First-principles data

Within HSE06, the (010) surface of CoSi (P21/c) (8.7 Å film) is found to have a calculated VBM–CBM gap of 0.00 eV.